Relaxed structures from a DFT study of chd adsorbed on Ir(100)

They can include metastable forms and reference structures, such as a clean host or a free molecule. Learned potentials proposed many of the starting structures, and made any amorphous part.

A slab (C6H8Ir80), relaxed in rev-vdW-DF2 with the first 48 atoms held:
94
Lattice="10.9144 0 0 0 10.9144 0 0 0 25" pbc="T T F"
Ir 0 0 6
Ir 2.729 0 6
Ir 5.457 0 6
Ir 8.186 0 6
Ir 0 2.729 6
Ir 2.729 2.729 6
Ir 5.457 2.729 6
Ir 8.186 2.729 6
Ir 0 5.457 6
Ir 2.729 5.457 6
Ir 5.457 5.457 6
Ir 8.186 5.457 6
Ir 0 8.186 6
Ir 2.729 8.186 6
Ir 5.457 8.186 6
Ir 8.186 8.186 6
Ir 1.364 1.364 7.929
Ir 4.093 1.364 7.929
Ir 6.822 1.364 7.929
Ir 9.55 1.364 7.929
Ir 1.364 4.093 7.929
Ir 4.093 4.093 7.929
Ir 6.822 4.093 7.929
Ir 9.55 4.093 7.929
Ir 1.364 6.822 7.929
Ir 4.093 6.822 7.929
Ir 6.822 6.822 7.929
Ir 9.55 6.822 7.929
Ir 1.364 9.55 7.929
Ir 4.093 9.55 7.929
Ir 6.822 9.55 7.929
Ir 9.55 9.55 7.929
Ir 0 0 9.859
Ir 2.729 0 9.859
Ir 5.457 0 9.859
Ir 8.186 0 9.859
Ir 0 2.729 9.859
Ir 2.729 2.729 9.859
Ir 5.457 2.729 9.859
Ir 8.186 2.729 9.859
Ir 0 5.457 9.859
Ir 2.729 5.457 9.859
Ir 5.457 5.457 9.859
Ir 8.186 5.457 9.859
Ir 0 8.186 9.859
Ir 2.729 8.186 9.859
Ir 5.457 8.186 9.859
Ir 8.186 8.186 9.859
Ir 1.359 1.365 11.825
Ir 4.093 1.367 11.829
Ir 6.823 1.362 11.817
Ir 9.549 1.367 11.83
Ir 1.372 4.093 11.813
Ir 4.09 4.093 11.845
Ir 6.82 4.093 11.816
Ir 9.549 4.093 11.827
Ir 1.358 6.822 11.825
Ir 4.093 6.819 11.829
Ir 6.823 6.824 11.817
Ir 9.549 6.819 11.83
Ir 1.36 9.55 11.81
Ir 4.1 9.55 11.81
Ir 6.824 9.55 11.814
Ir 9.542 9.55 11.81
Ir 8.186 -0.001 13.64
Ir 5.471 2.725 13.645
Ir 8.172 2.728 13.644
Ir 5.472 5.461 13.645
Ir 8.172 5.458 13.644
Ir 2.731 8.205 13.629
Ir 5.459 8.188 13.639
Ir 8.187 8.187 13.64
Ir 10.91 8.202 13.639
Ir 2.731 10.895 13.63
Ir 5.459 10.913 13.639
Ir 10.91 10.899 13.639
Ir 0.018 2.744 13.681
Ir 2.72 2.709 13.682
Ir 0.017 5.442 13.681
Ir 2.719 5.478 13.681
C 2.082 2.693 15.732
C 0.738 3.348 15.657
C 0.738 4.84 15.657
C 2.081 5.495 15.732
H 1.973 1.621 15.953
H 1.974 6.568 15.953
H 10.862 2.896 16.277
H 10.861 5.292 16.277
H 4.107 2.925 16.442
H 4.112 5.257 16.427
C 3.107 3.326 16.667
C 3.111 4.862 16.662
H 2.861 2.967 17.685
H 2.876 5.231 17.679

A slab (C6H8Ir80), relaxed in rev-vdW-DF2 with the first 48 atoms held:
94
Lattice="10.9144 0 0 0 10.9144 0 0 0 25" pbc="T T F"
Ir 0 0 6
Ir 2.729 0 6
Ir 5.457 0 6
Ir 8.186 0 6
Ir 0 2.729 6
Ir 2.729 2.729 6
Ir 5.457 2.729 6
Ir 8.186 2.729 6
Ir 0 5.457 6
Ir 2.729 5.457 6
Ir 5.457 5.457 6
Ir 8.186 5.457 6
Ir 0 8.186 6
Ir 2.729 8.186 6
Ir 5.457 8.186 6
Ir 8.186 8.186 6
Ir 1.364 1.364 7.929
Ir 4.093 1.364 7.929
Ir 6.822 1.364 7.929
Ir 9.55 1.364 7.929
Ir 1.364 4.093 7.929
Ir 4.093 4.093 7.929
Ir 6.822 4.093 7.929
Ir 9.55 4.093 7.929
Ir 1.364 6.822 7.929
Ir 4.093 6.822 7.929
Ir 6.822 6.822 7.929
Ir 9.55 6.822 7.929
Ir 1.364 9.55 7.929
Ir 4.093 9.55 7.929
Ir 6.822 9.55 7.929
Ir 9.55 9.55 7.929
Ir 0 0 9.859
Ir 2.729 0 9.859
Ir 5.457 0 9.859
Ir 8.186 0 9.859
Ir 0 2.729 9.859
Ir 2.729 2.729 9.859
Ir 5.457 2.729 9.859
Ir 8.186 2.729 9.859
Ir 0 5.457 9.859
Ir 2.729 5.457 9.859
Ir 5.457 5.457 9.859
Ir 8.186 5.457 9.859
Ir 0 8.186 9.859
Ir 2.729 8.186 9.859
Ir 5.457 8.186 9.859
Ir 8.186 8.186 9.859
Ir 1.364 1.363 11.809
Ir 4.099 1.366 11.809
Ir 6.822 1.367 11.813
Ir 9.547 1.363 11.813
Ir 1.369 4.1 11.844
Ir 4.087 4.095 11.828
Ir 6.821 4.088 11.811
Ir 9.563 4.104 11.831
Ir 1.36 6.82 11.839
Ir 4.088 6.812 11.823
Ir 6.819 6.821 11.806
Ir 9.555 6.824 11.837
Ir 1.361 9.541 11.83
Ir 9.554 9.547 11.828
Ir 4.092 9.55 11.809
Ir 6.824 9.56 11.805
Ir 0.001 0.007 13.643
Ir 2.733 0.017 13.63
Ir 5.459 0.001 13.637
Ir 8.184 0.003 13.638
Ir 2.734 2.71 13.64
Ir 5.458 2.729 13.639
Ir 8.184 2.727 13.638
Ir 10.912 2.696 13.634
Ir 5.465 5.46 13.638
Ir 8.151 5.455 13.629
Ir 2.759 8.224 13.648
Ir 5.478 8.191 13.624
Ir 8.165 8.193 13.631
Ir 10.872 5.437 13.735
Ir 2.741 5.474 13.722
Ir 10.911 8.185 13.717
H 3.106 7.982 15.482
C 0.991 5.347 15.812
C 2.362 5.867 15.811
C 10.755 6.199 15.788
C 0.021 7.673 15.808
H 0.86 4.304 16.109
H 9.815 5.792 16.174
C 2.522 7.32 16.244
H 10.036 8.184 16.18
H 3.072 5.19 16.303
C 1.243 8.058 16.638
H 1.414 9.144 16.612
H 3.272 7.379 17.053
H 1.005 7.795 17.69

A slab (C6H8Ir80), relaxed in rev-vdW-DF2 with the first 48 atoms held:
94
Lattice="10.9144 0 0 0 10.9144 0 0 0 25" pbc="T T F"
Ir 0 0 6
Ir 2.729 0 6
Ir 5.457 0 6
Ir 8.186 0 6
Ir 0 2.729 6
Ir 2.729 2.729 6
Ir 5.457 2.729 6
Ir 8.186 2.729 6
Ir 0 5.457 6
Ir 2.729 5.457 6
Ir 5.457 5.457 6
Ir 8.186 5.457 6
Ir 0 8.186 6
Ir 2.729 8.186 6
Ir 5.457 8.186 6
Ir 8.186 8.186 6
Ir 1.364 1.364 7.929
Ir 4.093 1.364 7.929
Ir 6.822 1.364 7.929
Ir 9.55 1.364 7.929
Ir 1.364 4.093 7.929
Ir 4.093 4.093 7.929
Ir 6.822 4.093 7.929
Ir 9.55 4.093 7.929
Ir 1.364 6.822 7.929
Ir 4.093 6.822 7.929
Ir 6.822 6.822 7.929
Ir 9.55 6.822 7.929
Ir 1.364 9.55 7.929
Ir 4.093 9.55 7.929
Ir 6.822 9.55 7.929
Ir 9.55 9.55 7.929
Ir 0 0 9.859
Ir 2.729 0 9.859
Ir 5.457 0 9.859
Ir 8.186 0 9.859
Ir 0 2.729 9.859
Ir 2.729 2.729 9.859
Ir 5.457 2.729 9.859
Ir 8.186 2.729 9.859
Ir 0 5.457 9.859
Ir 2.729 5.457 9.859
Ir 5.457 5.457 9.859
Ir 8.186 5.457 9.859
Ir 0 8.186 9.859
Ir 2.729 8.186 9.859
Ir 5.457 8.186 9.859
Ir 8.186 8.186 9.859
Ir 1.366 1.363 11.81
Ir 4.093 1.369 11.809
Ir 6.818 1.367 11.808
Ir 9.549 1.362 11.811
Ir 1.359 4.1 11.816
Ir 4.094 4.087 11.806
Ir 6.829 4.105 11.819
Ir 9.55 4.103 11.818
Ir 1.365 6.822 11.821
Ir 4.094 6.821 11.807
Ir 6.823 6.824 11.826
Ir 1.347 9.538 11.832
Ir 6.835 9.541 11.828
Ir 9.549 9.536 11.845
Ir 4.091 9.556 11.804
Ir 9.55 6.823 11.85
Ir 0.004 0.026 13.636
Ir 2.736 0.004 13.635
Ir 5.449 0.007 13.635
Ir 8.177 0.027 13.632
Ir 0.002 2.722 13.633
Ir 2.731 2.726 13.636
Ir 5.454 2.726 13.637
Ir 8.184 2.718 13.634
Ir 2.746 5.454 13.633
Ir 5.439 5.454 13.634
Ir 2.75 8.186 13.626
Ir 5.433 8.189 13.624
Ir 0.042 5.398 13.668
Ir 8.151 5.39 13.686
Ir 0.051 8.231 13.763
Ir 8.133 8.252 13.771
C 8.787 6.925 15.447
C 10.261 6.962 15.503
H 8.306 5.919 15.664
H 10.775 6.001 15.759
C 8.032 8.086 15.886
C 0.03 8.181 15.891
H 10.376 10.257 15.991
H 6.992 7.883 16.166
H 1.059 8.041 16.235
C 10.206 9.323 16.57
H 8.162 10.066 16.697
C 8.699 9.107 16.779
H 10.685 9.503 17.548
H 8.532 8.75 17.814
